Crystal & Symmetry & Theory & Result \\
\hline
Zr7O11N2 & P1 & a calculation of effective masses (r²SCAN on HSE06's structure, without spin-orbit coupling) & energy separation between the CBM and the opposite-spin conduction band edge 0.00 eV; energy of the next band above the CBM at the same k-point, relative to the CBM 0.19 eV; minimum splitting between the top two valence bands near the VBM 0.07 eV; hole effective mass in the lightest direction 3.83 mₑ; depth of the highest opposite-spin valence state below the valence band maximum 0.00 eV; energy separation to the next band at the valence band maximum 0.27 eV \\
ZrNbO4F & Pmma & a calculation of effective masses (r²SCAN on HSE06's structure, without spin-orbit coupling) & energy separation between the CBM and the opposite-spin conduction band edge 0.00 eV; energy of the next band above the CBM at the same k-point, relative to the CBM 0.92 eV; minimum splitting between the top two valence bands near the VBM 0.08 eV; hole effective mass in the lightest direction 1.54 mₑ; hole effective mass in the heaviest direction 47 mₑ; depth of the highest opposite-spin valence state below the valence band maximum 0.00 eV \\